r2SCAN meta-GGA run on Ti6PdSb (space group Pm-3), Ni substituting for Pd, 1 in 4 finished: unit-cell edge length a = 5.106 Å, average nearest-neighbor distance at the 12-coordinate dopant site = 2.799 Å, lattice volume change on a per-atom basis = -0.819 %
HSE06+D3(BJ) run on Mn₂CoO₆ (space group C2/m, No. 12) (remark: not the ground state) finished: highest spin magnetic moment among all atomic sites = 2.807 Bohr magnetons
r2SCAN meta-GGA run on Sc₃ZnGa₂ (space group P-3m1, No. 164), point defect Pb(Ga) (site 2 of 3), 1 in 12 finished: DOS within ~0.4 eV of E_F = 0.522 states/eV per atom
r2SCAN meta-GGA run on AuGa2Se4 (space group P-42m), neutral Au vacancy, 28-atom cell finished: average nearest-neighbor outward relaxation at the defect site = -0.467 Å, max. displacement of host atoms = 0.908 Å
GGA-PBEsol run on TiCo₂NiSi₂ (space group P2₁/m, No. 11), (010) face, 7.3 Å film finished: DOS within ~0.2 eV of E_F = 0.764 states/eV per atom
r2SCAN meta-GGA run on Pt₉CuIn₂ (space group P4/mmm, No. 123) finished: DOS within ~0.4 eV of E_F = 0.788 states/eV per atom
r2SCAN meta-GGA run on Li₂SrAg₂P₂ (space group R-3m, No. 166), (10-11) face, 3.7 Å film finished: calculated direct gap E_g,dir = 0.228 eV
GGA-PBEsol run on monoclinic Li2ZrO3 (space group C2/c) finished: ΔH_f = -2.83 eV atom⁻¹ [lab value: formation enthalpy = -1757.3 kJ/mol (298 K)]
rVV10 run on HfPt₂Se₃Te₃ (space group Cm, No. 8), point defect S(Te) (site 3 of 3), 1 in 12 (remark: doubtful: it relaxed to a cell whose proportions differ from the given one's by over 8%) finished: DOS within ~0.4 eV of E_F = 0.311 states/eV per atom
HSE06 hybrid DFT run on Ti₅Ru₆As, slab cut parallel to the (001) plane, about 13 Å thick (on the ordered crystal's own axes), with Mn for the outermost Ti finished: DOS within ~0.2 eV of E_F = 0.268 states/eV per atom, near-E_F spin polarization = -5.31 %, highest spin magnetic moment among all atomic sites = 4.366 Bohr magnetons
GGA-PBEsol run on RhCuAl₂ (space group Fm-3m, No. 225), point defect Sn(Al), 1 in 16 finished: substitutional energy = 1.44 eV
HSE06 hybrid DFT run on Ni6In2N (space group Fm-3m), (111) surface, 8.7 Å film finished: DOS within ~0.2 eV of E_F = 0.429 states/eV per atom